{"formula": "LaYTa2O8", "sg": "P2", "xc": "vdW-DF-cx", "remark": "doubtful: it includes the strain energy of another functional's geometry", "formation energy per atom [eV/atom]": -3.45}
{"formula": "MgCdZn2O4", "sg": "Pm", "xc": "PBEsol", "formation energy per atom [eV/atom]": -1.66}